Q: What does r2SCAN+rVV10 give for ZrO₂ with the monoclinic P21/c structure, B acceptors on 12.5% of the cation sublattice, O-site vacancies (3.12%) providing charge compensation (zero stress, one Zr₂₈B₄O₆₂ special quasirandom structure (SQS))?
A: The mean q_B(B) is 2.43 e, the mean q_B(Zr) is 2.68 e and the mean q_B(O) is -1.37 e.